Simulation summary

Ga4LaPt3 (space group P4/mmm)
functional: HSE06
theoretical band gap: 0.00 eV

AsI4La4P (space group C2/m)
functional: HSE06+D3(BJ)
theoretical band gap: 0.00 eV

AgBaSn (space group Imm2)
functional: rev-vdW-DF2
theoretical band gap: 0.00 eV

GeS2 (space group I-42d), pressure: 6 GPa
functional: HSE06
theoretical band gap: 2.96 eV
lab value: GeS2 (amorphous, glass) at ambient pressure: optical gap = 3.2 eV (approximate)

As2Mo5P3 (space group P-6m2), same cell size and shape as Ta5As2P3
functional: HSE06
theoretical band gap: 0.00 eV

Ca2MgSe3 (space group Immm)
functional: r²SCANh
theoretical band gap: 3.29 eV

Cl4CsOV (space group C2)
functional: HSE06
theoretical band gap: 2.67 eV

AlBNP (space group Pmc21), (001)-plane biaxial strain: +3%
functional: HSE12s
theoretical band gap: 1.09 eV